RPBE predicts that Cd2PtZn (P4/mmm) has a N(E) within ~0.2 eV of E<sub>F</sub> of 0.367 states/eV per atom and a mean magnitude of the group velocity on the Fermi surface of 9.109 10⁵ m/s.
LDA predicts that Na6CSe (P-6m2) has a N(E) within ~0.2 eV of E<sub>F</sub> of 0.227 states/eV per atom.
GGA-PBEsol predicts that AuCo<sub>4</sub>In<sub>3</sub> (P-6m2) has a N(E) within ~0.2 eV of E<sub>F</sub> of 1.083 states/eV per atom, a degree of spin polarisation around E<sub>F</sub> of -64.95 % and a largest atomic spin magnetic moment of 1.897 μ_B.
GGA-PBE predicts that PtNiGeSi (P21) (-0.75% uniaxial strain along [100]) has a N(E) within ~0.2 eV of E<sub>F</sub> of 0.420 states/eV per atom, an E<sub>strained</sub> − E<sub>unstrained</sub> of 0.240 meV/atom and a uniaxial stress (+ tensile, − compressive) of -0.630 GPa.